Computed values

formula & system & method & remark & energy difference relative to the AbC AcB stacking configuration [meV per unit cell] & van der Waals gap (distance between facing atomic planes) [Å] \\
\hline
vertically stacked bilayer of ZrSSe over HfSe2 (ZrSSe ordered Se-Zr-S from below) at the midway point between AbC AcB and AbC BaC stacking & sites lettered from the bottom, anions in capitals, strained to a common lattice & optB86b-vdW & not checked against measurements; sensitive to the choice of valence shells & 13.25 & 3.185 \\